r2SCAN run on MgZnSeS in R3m finished: max. longitudinal piezo coefficient e = 0.22 C/m2, max. longitudinal piezo coefficient d = 3.1 pC/N, largest piezoelectric shear constant d = 5.2 pC/N, magnitude of the hydrostatic piezoelectric strain constant = 0.1 pC/N, longitudinal piezoelectric g constant maximised over direction = 46.0 mV m/N, highest electromechanical coupling constant K² (thickness mode) = 0.7 %